Simulation summary

We ran r²SCAN+U+rVV10 on monoclinic Hg3CrO2F6 in C2/m and found that its energy above hull (E_hull) is 44 meV/atom, its ρ is 7.39 g cm⁻³ and its SOC-corrected formation energy is -1.718 eV per atom.

We ran r²SCAN+rVV10 on rhombohedral Li4AuI5 (lithium gold iodide) in R3m and found that its electron effective mass in the ab plane is 0.19 m_e and its electron mass parallel to the c-axis is 6.8 m_e.

When hexagonal intermetallic Y3Mg3PtZn2 in P-62m is calculated with r²SCAN, the imaginary part of the interband dielectric function at 0.5 eV is 59, the imaginary part of the interband dielectric function at 0.75 eV is 45, the imaginary part of the interband dielectric function at 1 eV is 31, the imaginary part of the interband dielectric function at 1.25 eV is 25, the imaginary part of the interband dielectric function at 1.5 eV is 22 and the imaginary part of the interband dielectric function at 2 eV is 16.

We ran r²SCAN on hexagonal SrYPt2As2 (strontium yttrium platinum arsenide) in P63/mmc (remark: metallic, and in good metals electrons carry most of the heat) and found that its Wiedemann–Franz electronic thermal conductivity at 300 K is 23 W/(m·K), its Pugh ratio (K/G) is 2.52, its longitudinal sound velocity v_L is 4.05 km/s, its shear sound velocity is 2.06 km/s, its mean sound speed is 2.31 km/s, its Debye temp. is 246 K and its theoretical minimum κ_L is 0.58 W/(m·K).